Simulation summary

amorphous InGaZnO4 of low density (5.53 g/cm³), O atom (bonded to 2 In and 2 Ga; 2.74 Å from the defect) at an O vacancy holding one H (charge -1; as H on metal; the missing O was bonded to 3 In and 1 Ga; nearest metals Zn at 1.4 Å, In at 1.8 Å, In at 2.3 Å, Ga at 3.0 Å and Ga at 3.5 Å) | r2SCAN (remark: such values missed their lab check; a learned potential made the glass; metals trap two of the electrons, and in HSE06 such forms are almost never as stable as charge +1; includes a lasting rearrangement of the glass; the sign means little, as η is near 1) | ¹⁷O C_Q: -3.20 MHz | asymmetry parameter η of the electric field gradient tensor: 0.97